DFT results

Task: estimate the r2SCAN+SOC result for BiIn₃S₄ (space group Cc, monoclinic) (remark: The undoped crystal's own electrons and holes change the coefficient by 10 μV/K or more up to 10¹⁸ per cm³ at 600 K and up to 10¹⁹ at 900 K, and the second set's often at heavier doping and lower temperature too. Those values, of which some even have their sign reversed, hang on the gap, and on giving electrons and holes the same relaxation time. r2SCAN usually makes a gap too narrow. HSE06 gives these bands a gap of 1.05 eV).
Answer: intrinsic conductivity per unit relaxation time (σ/τ) at T = 600 K 0.0027 ×10¹⁸ per Ω m s and intrinsic conductivity per unit relaxation time (σ/τ) at T = 900 K 0.063 ×10¹⁸ per Ω m s

Q: What does HSE06+SOC give for Bi₂In₂Se₅ (space group P3̄m1, trigonal)?
A: The intrinsic conductivity per unit relaxation time (σ/τ) at T = 300 K is 59 ×10¹⁸ per Ω m s, the intrinsic conductivity per unit relaxation time (σ/τ) at T = 600 K is 62 ×10¹⁸ per Ω m s and the intrinsic conductivity per unit relaxation time (σ/τ) at T = 900 K is 68 ×10¹⁸ per Ω m s.

Task: estimate the HSE06+SOC result for NiSiTe (space group Pca2₁, orthorhombic).
Answer: σa/τ (undoped, 300 K) 53 ×10¹⁸ per Ω m s, σa/τ (undoped, 600 K) 57 ×10¹⁸ per Ω m s, σa/τ (undoped, 900 K) 62 ×10¹⁸ per Ω m s, ratio of b-axis electrical conductivity to relaxation time at 300 K without doping 40 ×10¹⁸ per Ω m s, ratio of b-axis electrical conductivity to relaxation time at 600 K without doping 44 ×10¹⁸ per Ω m s and ratio of b-axis electrical conductivity to relaxation time at 900 K without doping 50 ×10¹⁸ per Ω m s

Task: estimate the r2SCAN+SOC result for HgInAsSe (space group R3m, rhombohedral) (remark: The undoped crystal's own electrons and holes change the coefficient by 10 μV/K or more up to 10¹⁹ per cm³ at 300 K, up to 10¹⁹ at 600 K and up to 10²⁰ at 900 K, and the second set's often at heavier doping and lower temperature too. Those values, of which some even have their sign reversed, hang on the gap, and on giving electrons and holes the same relaxation time. r2SCAN can close a real gap).
Answer: σa/τ (undoped, 300 K) 0.53 ×10¹⁸ per Ω m s, σa/τ (undoped, 600 K) 1.5 ×10¹⁸ per Ω m s, σa/τ (undoped, 900 K) 2.7 ×10¹⁸ per Ω m s, undoped electrical conductivity over relaxation time along the c axis at 300 K 0.33 ×10¹⁸ per Ω m s, undoped electrical conductivity over relaxation time along the c axis at 600 K 1.2 ×10¹⁸ per Ω m s and undoped electrical conductivity over relaxation time along the c axis at 900 K 2.4 ×10¹⁸ per Ω m s

Q: What does HSE06+SOC give for CaSn4Te5 (space group Immm)?
A: The intrinsic conductivity per unit relaxation time (σ/τ) at T = 300 K is 0.00040 ×10¹⁸ per Ω m s, the intrinsic conductivity per unit relaxation time (σ/τ) at T = 600 K is 0.066 ×10¹⁸ per Ω m s and the intrinsic conductivity per unit relaxation time (σ/τ) at T = 900 K is 0.54 ×10¹⁸ per Ω m s.

Q: What does r2SCAN+SOC give for InGa₂Sb₃ (space group Cc, monoclinic) (remark: The undoped crystal's own electrons and holes change the coefficient by 10 μV/K or more up to 10¹⁸ per cm³ at 300 K, up to 10¹⁹ at 600 K and up to 10¹⁹ at 900 K, and the second set's often at heavier doping and lower temperature too. Those values, of which some even have their sign reversed, hang on the gap, and on giving electrons and holes the same relaxation time. r2SCAN usually makes a gap too narrow. HSE06 gives these bands a gap of 0.40 eV)?
A: The undoped σ/τ along the least conducting axis at 300 K is 0.081 ×10¹⁸ per Ω m s, the undoped σ/τ along the least conducting axis at 600 K is 0.45 ×10¹⁸ per Ω m s and the undoped σ/τ along the least conducting axis at 900 K is 1.1 ×10¹⁸ per Ω m s.

Q: What does HSE06+SOC give for Cu₂BeSiTe₄ (space group I4̄2m, tetragonal)?
A: The σa/τ (undoped, 300 K) is 5e-06 ×10¹⁸ per Ω m s, the σa/τ (undoped, 600 K) is 0.0074 ×10¹⁸ per Ω m s, the σa/τ (undoped, 900 K) is 0.12 ×10¹⁸ per Ω m s, the undoped electrical conductivity over relaxation time along the c axis at 300 K is 3.3e-06 ×10¹⁸ per Ω m s, the undoped electrical conductivity over relaxation time along the c axis at 600 K is 0.0048 ×10¹⁸ per Ω m s and the undoped electrical conductivity over relaxation time along the c axis at 900 K is 0.073 ×10¹⁸ per Ω m s.

Q: What does HSE06+SOC give for Y₃Au₃Sb₄ (space group I4̄3d, cubic)?
A: The intrinsic conductivity per unit relaxation time (σ/τ) at T = 600 K is 0.0025 ×10¹⁸ per Ω m s and the intrinsic conductivity per unit relaxation time (σ/τ) at T = 900 K is 0.074 ×10¹⁸ per Ω m s.